First-principles data

Within MACE-MPA-0 (machine-learned potential), RuNiCuAl in P4mm is found to have a single-crystal elastic constant C44 of 120.9 GPa, a ν_H of 0.338, an aggregate compressional wave velocity V_P of 5.644 km s⁻¹, an isotropic aggregate V_S of 2.791 km s⁻¹ and a Debye temperature from elastic constants of 402.8 K. Within PBEsol, Zr2SiPb in Pmn2_1 (-2% uniaxial strain along [010]) is found to have a longest Si–neighbour distance in the first coordination sphere of 2.835 angstrom and a mean lateral strain ε_lat of 0.631 %. A sheet of BiSb3S6 was studied in PBE, where its E_form equals -0.23 eV atom⁻¹. Within HSE06@PBE, LaYO3 in C2/m is found to have a computed bandgap of 5.83 eV. Within PBEsol, PtNi6Al in P4/mmm is found to have an E_form of -0.23 eV atom⁻¹. Within GW (G₀W₀@PBE), rock-salt CaSe in Fm-3m (+2.4% uniaxial strain along [111]) is found to have a computed bandgap of 3.57 eV. Measurements on unstrained CaSe (NaCl structure, Fm-3m) find a band gap of 3.85 eV (2 K, indirect, X-Gamma). Hg2OI in C2/c (+1.6% uniaxial strain along [100]) was studied in LDA, where its computed bandgap equals 0.73 eV. Within PET-OMat-S (machine-learned potential), ZrNbMo2N4 in P2/m is found to have an atomic volume of 10.9 Å^3/atom. MgBeSe2 in R-3m was studied in vdW-DF-cx (remark: doubtful: the cell isn't fully relaxed), where its K_0 equals 120 GPa. Within PBEsol, WSO6 in P4mm is found to have a min. optical phonon freq. at Γ (imag. as negative) of -164.1 cm⁻¹, an ε_∞ (isotropic average) of 5.365 and a n_avg (long-wavelength limit, mean over directions) of 2.316. Within r2SCAN, CdHg2ZnTe4 in Pmm2 (+1.2% uniaxial strain along [001]) is found to have a lattice parameter a of 4.536 angstrom, a b of 9.098 angstrom, a unit cell dimension c of 6.525 angstrom, a volumetric mass density of 6.717 g cm⁻³, an average nearest-neighbour interatomic distance of 2.749 angstrom and a shortest Hg–neighbor distance in the first coordination shell of 2.840 angstrom. A sheet of SnVS4 was studied in PBEsol, where its magnetic moment per atom equals 0.11 μB per atom.